Calculated properties

Task: estimate the LAK with a full core hole on r2SCAN geometries result for an O atom (neighbours Ga at 1.86 Å (which has 4 O), Zn at 1.99 Å (4 O), In at 2.13 Å (5 O); 1.7 Å from the defect) at an O vacancy (charge +2; the missing O was bonded to 1 In, 1 Ga and 1 Zn; nearest metals Zn at 2.0 Å, In at 2.3 Å, Ga at 2.9 Å, Zn at 3.2 Å and Ga at 3.3 Å) in low-density a-InGaZnO$_4$ model with ρ = 4.75 g·cm⁻³ (1 eV broadening, energies calibrated against the measured ZnO peak) (remark: such values missed their lab check; a learned potential made the glass).
Answer: O K-edge XANES onset energy at σ = 0.25 Mb 531.64 eV, center of gravity of the O K-edge absorption from 528 to 548 eV 538.44 eV, O K-edge NEXAFS peak position (1st of 3) 533.4 eV, energy of the 2nd of 3 maxima in the oxygen K-edge X-ray absorption spectrum 542.3 eV and O K-edge absorption peak energy (3rd of 3 peaks) 546.2 eV

Q: What does PBEsol give for the band of the Si-O stretch of OH bonded to Si (mixed with the motion of the slab's own bonds; the higher in wavenumber of 2 such; one mode per cell) at the reacting site after the step O-H* + Hf(MeCp)2Me(OMe) → O-Hf(MeCp)2(OMe)* + CH4 on (101) surface of α-cristobalite SiO$_2$ with 4.9 Q³ silanols/nm² (cell area 1.6 nm²) (remark: not checked against measurements; the product may have lower forms)?
A: The out-of-plane IR intensity per cell is 8.6 km/mol.

Q: What does r²SCAN give for monoclinic HfO$_2$, space group P21/c, doped with gadolinium (12.5% of cation sites) and containing 3.12% compensating oxygen vacancies (epitaxially strained to the (001) plane of the polar phase at 0% biaxial strain, in its own lowest-energy orientation, single Hf$_{28}$Gd$_4$O$_{62}$ SQS) (remark: not checked against measurements)?
A: The mean static dielectric constant at fixed strain is 17.7, the static ε^S$_{33}$ in the film frame, long axis along the normal and twofold axis in the plane is 15.5, the one third of the trace of the optical dielectric tensor is 4.47, the lowest principal static dielectric constant at constant strain is 15.2, the intermediate principal component of the static permittivity tensor (clamped) is 18.7 and the largest principal static dielectric constant at fixed strain is 19.1.

Task: estimate the scalar-relativistic r2SCAN result for the P–Rb pair (neutral atoms, isolated) (lowest-lying state found, unrestricted orbitals).
Answer: twice the total spin projection (2S_z) at 1.8 Å 0.00, twice the total spin projection (2S_z) at 2 Å 0.00, twice the total spin projection (2S_z) at 2.2 Å 2, twice the total spin projection (2S_z) at 2.4 Å 2 and twice the total spin projection (2S_z) at 2.6 Å 2

Q: What does optB88-vdW//rev-vdW-DF2 give for the reaction Ru(chd)(CO)3* + O* → Ru(chd)(CO)2* + CO2* on Ru(0001) precovered with 7.5 O per nm² (1.59 nm² cell, chd: 1,3-cyclohexadiene) (remark: the same calculation in rev-vdW-DF2 missed its lab check on clean surfaces' barriers; the barrier may be too low, as DFT didn't follow the whole path; DFT didn't follow the whole path)?
A: The activation energy relative to the separately adsorbed reactants is 2.03 eV.

Task: estimate the optB88-vdW on rev-vdW-DF2 geometries result for an ordered monolayer of the thiol C10H5F17S (R-SH → RS* + ½ H2, R = 1H,1H,2H,2H-perfluorodecyl) on clean tungsten (110) surface (1-molecule cell, 2.36 molecules/nm²) (remark: not checked against measurements).
Answer: SAM formation energy per molecule vs the unfunctionalized surface and gas-phase precursor (negative if exothermic) -3.48 eV

Task: estimate the r2SCAN+rVV10 result for a gain peak (mostly the N-C stretch of CH3 bonded to N) in the infrared difference spectrum (after less before, reacting groups only, field normal to the surface, 20 cm-1 line width) of the step Ge-H* + Hf(NEtMe)4 → Ge-Hf(NEtMe)3* + HNEtMe on H-passivated Ge(100)-2×1 surface made up of H–Ge–Ge–H dimers (cell area 1.3 nm²) (remark: not checked against measurements; this method's intensities are noisy on Si and Ge, and weak ones by twofold or more; the product may have lower forms).
Answer: IR intensity gained per cell (single-line equivalent at equal height) 13 km/mol

Q: What does harmonic transition-state theory on r2SCAN+rVV10//rev-vdW-DF2 give for Ta(NH$_2$)I$_2$(ads) → Ta(NH$_2$)I(ads) + I(ads) on ε-TaN(10$\bar{1}$1) (N termination) (remark: the same calculation in rev-vdW-DF2 missed its lab check on barriers)?
A: The log10 of the forward rate coefficient in s⁻¹ at 200 °C is 11.1, the log10 of the forward rate coefficient in s⁻¹ at 300 °C is 11.3, the log10 of the forward rate coefficient in s⁻¹ at 400 °C is 11.4 and the log10 k$_b$ (s⁻¹ per site, unit coverages) at 300 °C is 6.0.

Task: estimate the DD-RSH-CAM result for a Ba-on-Ga substitution in zinc-blende gallium arsenide (F$\bar{4}$3m, #216) (remark: this method missed its lab check).
Answer: highest stable charge state 1 e and minimum stable charge state -1 e

Q: What does HISS + transition-state theory with r2SCAN prefactors give for a-In-Zn-O (In:Zn = 1:3) containing an H_i defect (averaged over sites) (remark: a learned potential made the glass; not checked against measurements; in r2SCAN it would probably ionise first at some sites; a larger cell would probably lower r2SCAN's barrier at some sites)?
A: The log₁₀ Γ (Γ in s⁻¹), minimum-barrier H hop between metal sites, charge -1, T = 100 °C is 3.1, the log₁₀ Γ (Γ in s⁻¹), minimum-barrier H hop between metal sites, charge -1, T = 250 °C is 5.9 and the log₁₀ Γ (Γ in s⁻¹), minimum-barrier H hop between metal sites, charge -1, T = 400 °C is 7.5.

Task: estimate the PBEsol result for Cu(100) with 1/4 ML of substitutional W in the topmost layer (remark: the added element's arrangement is assumed).
Answer: ε$_d$ − E$_F$ of surface-layer Cu -2.60 eV and ε$_d$ − E$_F$ of surface-layer W -0.45 eV

Q: What does r²SCAN give for a free-standing [001] nanowire (d = 1.02 nm) of molybdenum disilicide (MoSi$_2$) (I4/mmm, #139) (wire stoichiometry Mo$_{16}$Si$_{32}$, 48 atoms in the 1D unit cell, temperature 300 K, axial current flow) (remark: not checked against measurements; the k-mesh may miscount a channel)?
A: The ballistic conductance for a Fermi level shift of -0.2 eV is 7.48 G₀, the ballistic conductance for a Fermi level shift of -0.1 eV is 5.87 G₀, the ballistic conductance for a Fermi level shift of +0.1 eV is 4.36 G₀ and the ballistic conductance for a Fermi level shift of +0.2 eV is 3.42 G₀.